Relaxed structures from a DFT study of interstitial In near the interface of amorphous HfO2 on amorphous InGaZn4O7

They can include metastable forms and reference structures, such as a clean host or a free molecule. Learned potentials proposed many of the starting structures, and made any amorphous part.

A periodic cell (Ga22Hf80In23O314Zn88, charge +3), relaxed in HSE06:
527
Lattice="11 11 0 -11 11 0 0 0 26.5684" pbc="T T T"
O -6.646 8.623 0.005
O 4.419 8.53 0.115
O 2.974 6.401 0.569
O -0.038 7.133 0.562
O 2.925 17.443 0.625
O -0.035 18.11 0.6
In 1.525 2.581 0.81
O -4.282 8.963 0.919
O -1.321 9.488 0.91
In 1.435 13.514 0.856
O 6.722 8.989 1.008
O -1.295 20.515 0.98
Zn -3.682 7.111 1.135
Zn 0.114 10.792 1.06
Zn 0.095 21.86 1.097
O -9.12 10.012 1.152
Zn -3.672 18.152 1.218
O -4.85 5.555 1.347
O 1.857 9.948 1.333
O -4.861 16.596 1.273
O 1.235 4.504 1.41
Zn 2.866 8.343 1.389
Zn -8.151 8.373 1.367
Zn -5.117 12.808 1.42
O 1.246 15.474 1.449
O -5.828 10.985 1.492
Zn 5.885 12.773 1.453
In -3.06 10.497 1.598
O 5.105 10.973 1.564
In 7.954 10.504 1.659
O -0.137 1.626 2.025
Zn 4.394 6.028 1.979
O -0.169 12.577 2.021
Zn 4.391 17.025 1.969
Zn -7.691 11.08 2.056
Zn -0.841 7.908 2.214
Zn 3.252 11.05 2.173
Zn -0.843 18.909 2.244
O -3.217 12.431 2.298
O 7.8 12.433 2.346
O -8.366 12.88 2.415
Zn -5.505 9.161 2.523
O 2.587 12.862 2.474
Zn 5.479 9.158 2.614
O 5.364 14.236 2.575
O -5.616 14.272 2.554
O -2.127 4.124 2.696
Zn -4.108 4.359 2.726
O -2.128 15.128 2.686
Zn -4.098 15.399 2.687
Ga -1.709 2.369 2.793
O -2.589 7.244 2.793
O -6.84 7.832 2.815
Ga -1.732 13.363 2.769
O -2.582 18.253 2.843
O 4.161 7.802 2.865
Zn 1.442 5.173 3.171
Zn 1.448 16.18 3.195
O 3.423 5.413 3.587
O -3.986 9.948 3.578
O 7.015 9.958 3.635
O 3.431 16.435 3.605
Zn 0.982 1.855 3.696
O 0.095 6.505 3.66
Zn 0.952 12.865 3.731
In -7.271 14.225 3.715
In 3.712 14.213 3.734
O 0.1 17.51 3.677
O -0.754 9.168 3.928
O -7.053 10.587 3.933
O 3.951 10.569 4.017
O -0.733 20.181 3.955
In -1.981 5.701 4.133
In -1.976 16.699 4.152
O 1.713 3.533 4.392
Zn -2.805 8.677 4.441
Zn -5.257 11.245 4.374
Zn 5.74 11.241 4.431
O 1.71 14.546 4.422
O -1.045 1.882 4.521
Zn 8.21 8.718 4.53
O -1.057 12.884 4.499
O -3.928 4.875 4.635
Ga 3.561 7.025 4.625
O 2.157 8.361 4.59
O -3.939 15.896 4.608
Ga 3.594 18.065 4.581
O 2.173 19.367 4.581
Zn -0.866 10.947 4.722
Ga 0.382 7.945 4.787
Zn 10.14 10.954 4.757
Ga 0.396 18.947 4.802
O -6 13.094 5.016
O 4.991 13.088 5.049
Ga -8.263 10.05 5.148
O -9.718 11.329 5.075
O 1.258 11.31 5.098
Ga 2.712 10.027 5.192
Zn -4.641 14.38 5.494
Zn 6.35 14.367 5.515
O -5.955 7.418 5.644
O -2.737 7.189 5.676
O 5.023 7.4 5.678
O -2.738 18.187 5.705
Zn 1.038 4.687 5.879
O -0.965 4.962 5.859
Zn 1.035 15.685 5.915
O -0.966 15.954 5.869
Zn -1.444 3.065 6.112
Zn -4.502 6.158 6.074
O -2.125 10.423 6.095
O 8.873 10.392 6.114
Zn -1.437 14.057 6.107
Zn -4.503 17.165 6.071
O 2.384 6.089 6.208
O 2.365 17.091 6.277
O 5.978 10.844 6.411
O -5.009 10.878 6.361
Ga 1.188 1.367 6.633
O 0.077 7.932 6.591
O 0.071 18.924 6.597
Zn -5.652 8.999 6.733
Ga 1.185 12.335 6.664
O -3.244 13.431 6.731
O 7.758 13.413 6.743
Zn 5.305 8.956 6.818
Zn -6.335 12.343 6.763
Zn 4.664 12.32 6.791
O 0.474 3.013 6.914
O -7.686 9.547 6.856
O 3.258 9.488 6.905
Ga -3.333 11.522 6.925
Ga 7.661 11.497 6.945
O 0.464 13.982 6.924
O -5.638 15.523 6.893
O 5.36 15.535 6.908
In -1.546 6.559 7.32
Zn -0.848 9.57 7.337
In -1.547 17.559 7.34
O 2.85 12.111 7.412
O -8.152 12.156 7.396
Zn -0.818 20.569 7.377
Zn 3.709 5.327 7.464
Zn 2.005 7.682 7.547
Zn 3.691 16.295 7.489
Zn 1.948 18.631 7.584
O 0.104 0.313 7.688
O 0.114 11.273 7.719
O -3.354 5.516 8.007
O -3.36 16.518 8.012
O -4.677 8.344 8.337
O 6.287 8.329 8.405
Ga -8.327 10.475 8.448
In -4.419 14.681 8.43
In 6.584 14.662 8.433
Ga 2.67 10.453 8.507
O 5.243 13.031 8.523
O -5.772 13.053 8.507
Zn 0.648 3.911 8.707
O -0.306 5.603 8.737
O -1.652 8.394 8.721
O -3.317 11.265 8.733
Zn 0.642 14.88 8.722
O -0.296 16.58 8.724
O 3.498 6.887 8.767
O 7.695 11.256 8.752
O -1.611 19.397 8.758
O 1.461 20.113 8.822
O 2.608 4.17 8.924
O 1.475 9.078 8.893
O 2.612 15.146 8.906
O 3.475 17.898 8.859
Zn -7.685 13.374 9.21
Zn 3.326 13.357 9.228
Ga 0.26 0.942 9.421
Zn -6.374 8.358 9.44
Ga 0.26 11.912 9.449
In -4.248 6.453 9.613
Zn 4.58 8.316 9.635
O 4.2 10.246 9.638
O -6.805 10.261 9.585
Zn -5.254 11.542 9.574
Zn 5.757 11.523 9.616
In -4.248 17.497 9.605
O -0.3 2.61 9.8
In -3.334 9.349 9.788
In 7.713 9.354 9.814
O -8.942 11.787 9.819
O 2.058 11.791 9.837
O -0.31 13.58 9.813
O 5.36 15.902 10.044
O -5.631 15.944 10.082
In -0.138 8.914 10.219
In -0.054 19.966 10.288
In 3.319 5.565 10.424
O -0.883 10.862 10.37
O 10.135 10.911 10.383
Zn -2.742 12.347 10.421
Zn 8.282 12.362 10.424
O -3.644 14.118 10.404
O 7.386 14.13 10.41
In 3.315 16.508 10.447
Ga -0.721 5.921 10.467
Ga -0.693 16.947 10.453
O -4.942 7.984 10.833
O -2.563 6.112 10.893
O 6.227 8.056 10.91
O -2.541 17.126 10.864
O 0.56 18.145 11.041
O 0.46 7.167 11.116
O -4.114 10.993 11.069
O 6.942 11.012 11.104
O -6.952 13.127 11.067
O 4.087 13.1 11.064
Zn -5.44 14.368 11.371
Zn 5.589 14.354 11.367
O -2.098 8.877 11.473
In -7.659 10.995 11.515
O -1.997 19.896 11.485
Zn -2.549 4.262 11.639
O 3.734 7.325 11.6
In 3.361 11.021 11.556
Zn -2.532 15.26 11.567
O -0.53 4.565 11.715
O -0.54 15.569 11.693
Zn -0.237 2.626 11.755
Zn -0.214 13.631 11.765
O -9.386 9.826 11.933
O 1.623 9.926 12.014
Zn 2.021 8.055 12.11
O 2.33 15.605 12.085
O 3.721 17.895 12.084
Zn 2.074 18.971 12.148
O 2.426 4.748 12.16
Zn -1.527 10.611 12.225
Zn 9.451 10.646 12.246
O -1.901 12.588 12.269
O 9.095 12.62 12.313
Zn 2.717 2.747 12.359
Zn 2.774 13.686 12.431
Zn -2.666 7.384 12.547
Ga -5.815 7.935 12.541
Ga 5.179 8.036 12.547
Zn -2.705 18.421 12.484
O -6.286 9.716 12.561
O 4.768 9.83 12.65
Zn -4.62 10.759 12.912
O 1.043 1.864 12.951
Zn 6.444 10.823 12.957
O 1.03 12.884 13.003
Zn 0.635 16.433 13.027
Zn 0.586 5.497 13.064
O -5.833 14.994 13.234
O 5.174 15.011 13.187
O -4.44 7.031 13.409
O 6.534 7.06 13.388
O -7.248 11.891 13.465
O 3.714 11.998 13.501
O -2.774 15.095 13.506
O -2.786 4.118 13.569
Zn 3.528 16.14 13.612
O 1.482 7.159 13.748
Zn -9.934 10.872 13.684
Zn 1.073 10.895 13.72
Zn 3.493 4.983 13.824
O -4.448 12.596 13.781
O 6.568 12.629 13.824
Ga -2.724 13.263 13.821
Zn -4.441 16.134 13.802
O 1.387 18.13 13.75
O -1.414 6.669 13.898
O -0.773 9.963 13.872
Ga 8.291 13.289 13.882
O -1.493 17.704 13.878
O -0.786 20.993 13.895
Zn -4.481 5.095 13.976
Zn -0.204 8.124 14.317
O -3.841 9.586 14.284
O 7.21 9.592 14.304
Zn -0.251 19.132 14.304
O 2.958 3.139 14.385
O 2.982 14.25 14.445
O -0.058 4.289 14.618
Zn -6.909 10.207 14.583
Zn 4.099 10.302 14.613
O -0.034 15.297 14.628
O -6.478 8.192 14.729
O 4.518 8.154 14.663
Hf -6.203 13.146 14.655
Hf 4.831 13.258 14.698
O -8.816 9.725 14.893
Hf 1.118 2.694 14.98
O 2.229 9.763 14.963
Hf 1.166 13.717 14.985
O -1.717 12.487 15.151
O 9.298 12.533 15.219
Hf -1.71 5.25 15.346
Hf -2.25 10.315 15.346
Hf -1.696 16.272 15.275
Hf 2.607 7.723 15.415
Hf 8.774 10.343 15.407
O 3.114 16.772 15.439
Hf 2.561 18.714 15.4
Hf -4.49 7.848 15.507
Hf 6.546 7.855 15.485
O -3.732 16.857 15.524
O 3.077 5.745 15.563
O -3.714 5.918 15.619
O -10.02 11.861 15.581
O 0.969 11.891 15.637
O -6.208 11.643 16.023
O 4.803 11.705 16.049
O -2.52 8.353 16.107
O 5.123 14.785 16.073
O 0.631 18.9 16.144
O -2.853 3.766 16.226
O 0.671 7.963 16.155
O -5.984 14.671 16.153
O -2.771 14.715 16.153
O -2.54 19.363 16.176
O -0.741 10.007 16.606
O -3.436 11.413 16.583
O 7.556 11.443 16.615
O -0.706 20.988 16.632
O 1.815 3.358 16.771
O 1.829 14.329 16.834
Hf -9.65 10.287 16.861
Hf 1.311 10.277 16.863
O -5.621 6.54 17.015
O 5.446 6.539 16.997
O -5.114 9.067 17.023
O 5.847 9.114 16.951
O -1.162 6.035 17.138
Hf -4.401 15.59 17.12
Hf 3.395 15.642 17.104
O -1.231 17.038 17.098
Hf 3.409 4.613 17.235
O 2.952 8.715 17.227
O -8.089 8.751 17.167
Hf -2.246 13.021 17.18
Hf 8.708 13.108 17.26
Hf -4.402 4.736 17.39
Hf -0.914 8.058 17.432
Hf -0.874 19.054 17.474
Hf -5.146 11.012 17.666
Hf 5.868 11.087 17.688
O -0.785 3.49 17.939
O -9.033 11.736 18.048
Hf 4.562 7.936 18.147
O 1.96 11.673 18.104
O -0.758 14.503 18.086
Hf -6.537 7.891 18.173
O -0.819 1.041 18.272
O -0.857 12.018 18.303
O -3.766 13.756 18.268
O 2.953 17.216 18.337
O 3.095 6.217 18.446
O 7.277 13.947 18.417
Hf 0.909 2.329 18.475
Hf 0.927 13.277 18.505
O 4.877 15.293 18.506
O 0.31 9.392 18.648
O -3.325 16.584 18.598
O 0.439 20.349 18.628
O -5.946 15.343 18.679
O -3.287 5.867 18.795
O -2.238 8.629 18.93
O -6.293 9.828 18.969
O 4.864 9.818 19.046
O -2.16 19.775 19.005
O 2.485 3.731 19.062
O -3.53 11.187 19.053
O 7.54 11.4 19.092
Hf -1.36 16.136 19.088
Hf -1.353 5.086 19.16
O -5.944 12.413 19.227
O 5.022 12.483 19.159
O 2.305 14.78 19.236
O 0.196 17.754 19.261
O 0.386 6.87 19.389
Hf -1.634 10.567 19.58
Hf 9.417 10.751 19.617
O -5.406 7.364 19.832
O 5.823 7.392 19.856
Hf 1.886 5.629 20.105
Hf -6.923 14.031 20.133
Hf 4.198 14.234 20.071
Hf 1.827 16.649 20.075
Hf -3.335 7.54 20.216
In -4.534 16.146 20.17
O 0.224 4.397 20.31
Hf -3.824 12.882 20.29
O -2.224 3.696 20.435
Hf 1.081 8.747 20.366
Hf 7.293 13.07 20.445
O -2.505 14.722 20.434
Hf 1.048 19.772 20.396
O 0.766 1.846 20.455
Hf 7.761 8.02 20.501
Hf 4.356 11.021 20.544
O 0.613 12.997 20.507
O 2.414 10.301 20.602
Hf -6.64 10.86 20.593
O -8.595 10.246 20.68
O -0.133 15.661 20.715
O 2.683 18.524 20.659
O 2.786 7.548 20.766
O -2.029 12.162 20.821
O -1.898 6.377 20.927
O 9.106 12.265 20.901
O -2.174 17.439 20.9
O -0.111 10.331 21.043
O -5.144 14.338 21.092
O 5.896 14.492 21.093
O -0.122 21.326 21.09
O 3.324 12.686 21.198
O 3.512 15.969 21.212
O 3.383 4.675 21.276
O -2.604 9.49 21.312
O -7.608 12.556 21.324
O 8.36 9.689 21.424
O -4.829 11.456 21.431
O 6.146 11.563 21.431
Hf -0.709 2.868 21.502
Hf -0.994 13.772 21.526
Hf -6.336 7.317 21.673
Hf 4.697 7.552 21.693
O -6.229 9.367 21.896
Hf -9.419 11.661 21.944
Hf 1.573 11.731 21.855
O 4.702 9.54 21.951
O -5.193 16.747 22.047
O -0.085 18.94 22.036
O -4.247 7.864 22.113
O 0.015 7.998 22.078
O 1.311 5.849 22.305
O 6.694 8.076 22.322
O 1.33 16.879 22.317
Hf -0.864 16.905 22.464
Hf -4.292 9.924 22.613
O -5.395 5.877 22.731
Hf -1.026 6.176 22.734
O -3.338 13.538 22.747
O 7.616 13.47 22.735
O 1.417 3.018 22.785
Hf 6.547 10.179 22.841
Hf -1.028 9.831 22.855
O -0.209 12.139 22.912
O 1.608 14.161 22.91
O -0.216 1.083 22.983
Hf 9.946 9.985 22.971
Hf 6.431 15.054 23.033
O -0.831 4.149 23.066
O -9.55 9.714 23.121
O 1.562 9.703 23.058
Hf -4.524 15.1 23.145
Hf 2.836 15.581 23.123
Hf 2.674 4.442 23.163
O -0.822 14.966 23.163
O 3.697 7.287 23.358
Hf 1.636 7.632 23.416
O 3.527 18.38 23.379
O -2.886 5.487 23.479
O -2.82 16.558 23.466
Hf 1.498 18.666 23.452
O -2.693 10.79 23.587
O 4.528 14.433 23.635
O -6.473 14.512 23.62
O -2.026 8.028 23.682
O 8.273 10.917 23.678
O 2.311 11.957 23.824
O -8.669 11.925 23.888
O -2.067 19.332 23.862
Hf -3.976 7.077 24.153
O 5.707 11.586 24.261
O -5.293 11.664 24.284
Hf -3.754 18.229 24.26
O -4.82 8.949 24.45
Hf 0.487 13.393 24.509
O -0.081 17.721 24.488
Hf 0.45 2.364 24.551
O 0.035 6.775 24.555
O 6.087 8.934 24.604
Hf -3.268 12.443 24.627
O 2.43 5.728 24.741
Hf 7.666 12.538 24.726
O -0.271 9.692 24.807
O 2.408 16.649 24.804
Zn -1.897 4.121 24.852
Hf -6.933 12.858 24.856
Hf 3.998 12.867 24.903
Zn -1.878 15.093 24.924
O -0.266 20.83 24.937
O 5.661 6.011 24.984
O 7.147 14.601 25.028
O -1.508 2.12 25.117
Hf 1.821 10.379 25.053
O -1.482 13.068 25.087
O -3.816 14.566 25.06
O 2.225 8.366 25.233
Hf -9.162 10.385 25.189
O -5.434 6.125 25.304
O 2.02 19.332 25.314
O 2.344 3.035 25.41
Hf 3.964 7.096 25.438
Hf 3.843 18.113 25.449
O -0.036 4.143 25.629
O 2.356 13.914 25.582
Hf -1.148 8.114 25.709
O -0.037 15.088 25.703
Hf -1.069 19.165 25.737
O 3.649 11.001 25.779
O -7.32 11.062 25.818
O -2.838 7.064 25.919
O -2.778 18.135 26.029
O 0.831 0.978 26.112
Hf -5.43 10.188 26.052
O 0.796 11.884 26.061
Hf 5.527 10.178 26.165
Hf 1.081 5.669 26.329
O -3.71 11.371 26.318
Zn -5.111 15.396 26.305
Zn 5.884 15.392 26.336
O 7.231 11.413 26.393
O -5.992 13.647 26.402
O 5.088 13.583 26.383
Hf 1.058 16.631 26.381
